Sc₂InCu₃O₆ [C2/m, monoclinic] by LDA => energy of mixing ΔE_mix (reference states: ScCuO₂ and InCuO₂, both in space group R3̄m) 25.16 meV/atom